First-principles data

compound, space group, theory, result
KInCl3F, P-6c2, HSE06, calculated band gap Eg 5.40 eV
PaNi2, Fd-3m, "PET-OMat, Reuss's bound at 300 K, on a structure that the potential relaxed and DFT didn't", Reuss bulk modulus at room temperature from a machine-learning interatomic potential 144.4 GPa